Relaxed structures from a DFT study of P substituting for Si at the (101) twin boundary in C54 TiSi2

They can include metastable forms and reference structures, such as a clean host or a free molecule. Learned potentials proposed many of the starting structures, and made any amorphous part.

A slab (PSi111Ti56), relaxed in r2SCAN with the first 20 atoms held:
168
Lattice="8.228 4.885 0 -8.228 4.885 0 0 0 39.89" pbc="T T F"
Ti 1.039 1.684 16.907
Ti -5.15 4.126 16.907
Ti 3.078 4.126 16.907
Ti 1.039 6.569 16.907
Si 2.454 2.659 18.899
Ti -3.07 2.854 18.903
Si -0.406 2.855 18.904
Si -6.565 5.101 18.899
Si 1.663 5.101 18.899
Si -3.705 5.297 18.904
Ti -1.041 5.296 18.903
Si 4.523 5.297 18.904
Ti 7.187 5.296 18.903
Si 2.454 7.544 18.899
Ti -3.07 7.739 18.903
Si -0.406 7.74 18.904
Ti 1.041 1.681 20.889
Ti -5.151 4.123 20.889
Ti 3.077 4.123 20.889
Ti 1.041 6.566 20.889
Si 1.536 3.14 6.354
Si -3.586 3.261 6.379
Si -5.61 5.852 6.443
Si 1.377 8.614 6.446
Si -0.475 0.763 6.519
Ti -1.056 3.182 6.484
Si 4.449 3.211 6.491
Ti 5.183 5.648 6.526
Ti -3.049 5.659 6.497
Ti -1.137 8.082 6.505
Si -0.47 5.65 6.569
Si 2.788 6.592 6.587
Ti 3.065 4.389 8.392
Ti 1.034 1.869 8.507
Ti -5.154 4.319 8.467
Si -2.343 4.337 8.541
Si 0.346 4.342 8.482
Si -4.417 6.806 8.549
Ti 1.013 6.822 8.47
Si -1.749 1.907 8.562
Si 5.852 4.337 8.568
Si -1.793 6.78 8.569
Si 0.235 9.23 8.593
Si 3.917 6.777 8.693
Ti -1.031 0.628 10.636
Ti -3.078 3.066 10.629
Si -0.279 3.076 10.614
Si 2.376 3.11 10.573
Ti 5.145 3.06 10.64
Si -6.47 5.531 10.616
Si -3.818 5.504 10.628
Ti -1.031 5.507 10.622
Si 1.74 5.545 10.586
Si 2.354 7.979 10.612
Si 4.414 5.486 10.683
Si -0.309 7.946 10.65
Si -2.358 1.799 12.706
Si 0.309 1.799 12.692
Si -4.423 4.236 12.702
Si -1.74 4.242 12.7
Ti 1.035 4.24 12.694
Si 3.793 4.232 12.72
Si 6.478 4.237 12.706
Ti -5.142 6.684 12.692
Si -2.364 6.677 12.704
Si 0.315 6.677 12.7
Ti 3.081 6.678 12.7
Ti 1.028 9.123 12.703
Si -0.3 0.524 14.766
Si 1.759 2.946 14.787
Si -3.807 2.964 14.767
Ti -1.028 2.963 14.773
Si 4.422 2.961 14.772
Si -5.87 5.39 14.787
Ti -3.081 5.402 14.774
Si -0.303 5.407 14.766
Si 2.354 5.39 14.793
Ti 5.146 5.404 14.774
Ti -1.028 7.848 14.773
Si 1.76 7.832 14.791
Si -1.757 1.69 16.836
Si -2.354 4.132 16.837
Si 5.875 4.133 16.837
Si -1.757 6.575 16.836
Si 0.292 4.123 16.863
Si -4.404 6.565 16.864
Si 3.824 6.566 16.862
Si 0.292 9.009 16.862
Si 0.291 4.122 20.943
Si -4.402 6.564 20.944
Si 3.827 6.564 20.943
Si 0.291 9.007 20.944
Si -1.756 1.691 20.973
Si -2.354 4.133 20.973
Si 5.875 4.133 20.973
Si -1.757 6.576 20.972
Si -0.306 0.526 23.038
Si 1.761 2.94 23.004
Si -3.807 2.969 23.038
Ti -1.03 2.968 23.04
Si 4.422 2.968 23.038
Si -5.872 5.383 23.003
Ti -3.081 5.41 23.04
Si -0.305 5.411 23.036
Si 2.356 5.382 23.004
Ti 5.146 5.409 23.039
Si 1.762 7.825 23.003
Ti -1.029 7.851 23.039
Si -2.362 1.809 25.115
Si 0.312 1.789 25.107
Si -4.42 4.233 25.107
Ti 1.031 4.228 25.084
Si 3.804 4.231 25.107
Si -1.749 4.252 25.12
Si 6.475 4.253 25.113
Ti -5.142 6.672 25.084
Si -2.362 6.695 25.118
Si 0.313 6.671 25.103
Ti 3.087 6.673 25.085
Ti 1.031 9.114 25.083
Ti -1.033 0.632 27.207
Ti -3.084 3.079 27.205
Si -0.306 3.074 27.179
Si 2.368 3.059 27.169
Ti 5.15 3.079 27.211
Si -6.474 5.503 27.167
Si -3.8 5.521 27.183
Ti -1.028 5.524 27.214
Si 1.751 5.496 27.168
Si 4.429 5.515 27.179
Si 2.365 7.943 27.167
Si -0.321 7.954 27.162
Ti -5.151 4.339 29.242
Ti 3.077 4.334 29.249
Si -4.408 6.784 29.242
Ti 1.036 6.773 29.239
Si 3.807 6.773 29.233
Si 0.306 9.198 29.197
Si -1.758 1.941 29.289
Ti 1.032 1.89 29.254
Si 0.294 4.332 29.26
Si -2.353 4.382 29.284
Si 5.851 4.392 29.309
Si -1.732 6.842 29.33
Si -0.219 0.708 31.195
Si -3.881 3.181 31.29
Si 1.773 3.168 31.339
Si 4.41 3.211 31.323
Si -5.871 5.618 31.319
Si -0.282 5.634 31.339
Si 2.327 5.612 31.306
Si 1.733 8.053 31.315
Ti -1.037 3.163 31.433
Ti -3.075 5.611 31.416
Ti 5.139 5.671 31.433
Ti -1.088 8.083 31.559
Si 3.659 4.485 33.298
Si 6.91 5.472 33.327
Ti 3.139 1.995 33.37
Si -4.634 4.441 33.359
Ti -7.171 4.48 33.358
Ti 1.086 4.493 33.386
Si 0.408 6.93 33.394
Ti 2.998 6.9 33.37
Si 0.586 2.091 33.508
Si -2.742 2.62 33.469
Si -1.443 4.692 33.522
P -2.536 6.724 33.528

A slab (PSi111Ti56), relaxed in r2SCAN with the first 20 atoms held:
168
Lattice="8.228 4.885 0 -8.228 4.885 0 0 0 39.89" pbc="T T F"
Ti 1.039 1.684 16.907
Ti -5.15 4.126 16.907
Ti 3.078 4.126 16.907
Ti 1.039 6.569 16.907
Si 2.454 2.659 18.899
Ti -3.07 2.854 18.903
Si -0.406 2.855 18.904
Si -6.565 5.101 18.899
Si 1.663 5.101 18.899
Si -3.705 5.297 18.904
Ti -1.041 5.296 18.903
Si 4.523 5.297 18.904
Ti 7.187 5.296 18.903
Si 2.454 7.544 18.899
Ti -3.07 7.739 18.903
Si -0.406 7.74 18.904
Ti 1.041 1.681 20.889
Ti -5.151 4.123 20.889
Ti 3.077 4.123 20.889
Ti 1.041 6.566 20.889
Si 1.535 3.14 6.353
Si -3.586 3.261 6.38
Si -5.61 5.853 6.443
Si 1.377 8.615 6.446
Si -0.476 0.764 6.519
Ti -1.056 3.183 6.485
Si 4.449 3.212 6.492
Ti 5.183 5.649 6.527
Ti -3.049 5.66 6.498
Ti -1.137 8.083 6.506
Si -0.471 5.65 6.57
Si 2.788 6.594 6.588
Ti 3.065 4.39 8.393
Ti 1.035 1.87 8.507
Ti -5.154 4.32 8.468
Si -2.344 4.338 8.542
Si 0.346 4.342 8.482
Si -4.417 6.806 8.55
Ti 1.013 6.823 8.471
Si -1.75 1.907 8.562
Si 5.852 4.338 8.569
Si -1.794 6.781 8.57
Si 0.235 9.231 8.594
Si 3.916 6.778 8.694
Ti -1.032 0.629 10.637
Ti -3.078 3.067 10.629
Si -0.279 3.077 10.615
Si 2.376 3.111 10.574
Ti 5.145 3.06 10.64
Si -6.47 5.532 10.616
Si -3.818 5.505 10.628
Ti -1.031 5.508 10.622
Si 1.739 5.546 10.587
Si 2.354 7.98 10.613
Si 4.414 5.487 10.684
Si -0.31 7.946 10.651
Si -2.359 1.8 12.707
Si 0.309 1.8 12.692
Si -4.423 4.237 12.703
Si -1.74 4.242 12.701
Ti 1.035 4.24 12.694
Si 3.793 4.233 12.72
Si 6.478 4.237 12.706
Ti -5.142 6.684 12.692
Si -2.364 6.677 12.705
Si 0.315 6.678 12.7
Ti 3.08 6.678 12.7
Ti 1.028 9.123 12.704
Si -0.3 0.524 14.766
Si 1.759 2.947 14.787
Si -3.807 2.964 14.767
Ti -1.029 2.963 14.773
Si 4.422 2.961 14.772
Si -5.871 5.39 14.787
Ti -3.081 5.403 14.774
Si -0.303 5.407 14.766
Si 2.353 5.39 14.793
Ti 5.146 5.404 14.774
Ti -1.028 7.848 14.773
Si 1.76 7.832 14.791
Si -1.757 1.691 16.836
Si -2.354 4.133 16.837
Si 5.875 4.133 16.837
Si -1.757 6.575 16.836
Si 0.292 4.123 16.863
Si -4.404 6.565 16.864
Si 3.824 6.566 16.862
Si 0.292 9.009 16.862
Si 0.292 4.122 20.943
Si -4.401 6.564 20.943
Si 3.826 6.563 20.943
Si 0.292 9.007 20.942
Si -1.756 1.69 20.973
Si -2.354 4.133 20.972
Si 5.874 4.133 20.973
Si -1.756 6.576 20.972
Si -0.304 0.526 23.036
Si 1.762 2.941 23.005
Si -3.805 2.967 23.037
Ti -1.029 2.966 23.039
Si 4.424 2.969 23.038
Si -5.871 5.383 23.003
Ti -3.08 5.408 23.037
Si -0.303 5.41 23.036
Si 2.359 5.383 23.005
Ti 5.15 5.41 23.04
Si 1.761 7.825 23.003
Ti -1.028 7.852 23.037
Si -2.361 1.809 25.119
Si 0.311 1.79 25.104
Si -4.425 4.228 25.101
Ti 1.033 4.233 25.086
Si 3.81 4.233 25.107
Si -1.746 4.251 25.115
Si 6.482 4.252 25.116
Ti -5.141 6.673 25.081
Si -2.357 6.695 25.11
Si 0.312 6.676 25.106
Ti 3.084 6.671 25.088
Ti 1.034 9.114 25.084
Ti -1.02 0.637 27.208
Ti -3.077 3.078 27.215
Si -0.308 3.073 27.179
Si 2.361 3.063 27.163
Ti 5.151 3.076 27.199
Si -6.474 5.502 27.163
Si -3.784 5.512 27.153
Ti -1.025 5.516 27.203
Si 1.75 5.513 27.178
Si 4.423 5.517 27.188
Si 2.372 7.942 27.174
Si -0.302 7.957 27.177
Ti 1.04 1.894 29.237
Ti -5.133 4.333 29.239
Ti 3.076 4.337 29.245
Si -4.425 6.759 29.187
Si 0.32 9.213 29.243
Si -1.743 1.947 29.302
Si 0.283 4.327 29.253
Si -2.376 4.393 29.296
Si 5.881 4.395 29.275
Si -1.774 6.846 29.251
Ti 1.009 6.756 29.287
Si 3.828 6.779 29.272
Si 4.337 3.157 31.171
Si -0.239 0.75 31.32
Si 1.783 3.153 31.319
Si -5.849 5.595 31.306
Si 2.406 5.606 31.326
Si 1.832 8.05 31.309
Si -3.759 3.197 31.378
P -0.32 5.614 31.444
Ti 5.179 5.59 31.436
Ti -0.983 8.035 31.395
Ti -1.024 3.205 31.451
Ti -3.024 5.665 31.461
Ti 3.09 2.005 33.344
Ti -7.106 4.464 33.347
Si 0.49 6.942 33.343
Si -2.759 7.834 33.285
Si 0.517 2.031 33.449
Si -4.503 4.454 33.384
Ti 1.076 4.469 33.355
Ti 3.035 6.91 33.389
Si 3.612 4.506 33.478
Si 6.852 4.92 33.467
Si -2.679 2.114 33.575
Si -1.147 3.737 34.07
